Simulation summary

At the G0W0 from r²SCAN + r²SCAN relaxation energies level, As on S's site in zinc-blende CdS (F-43m) (remark: a charge may not be stable; may be too deep; not converged with the cell's size; not checked against measurements) shows a transition level ε(3+/2+) measured from the VBM of 0.54 eV.
According to hybrid DFT (HSE06), tin substituting for antimony in zincblende GaSb (remark: an unsure finite-size correction; spin-orbit coupling matters here, and is left out; may be too deep; not checked against measurements) has a transition level ε(0/−) measured from the VBM of 0.11 eV and a transition level ε(0/−) measured down from the CBM of 0.77 eV.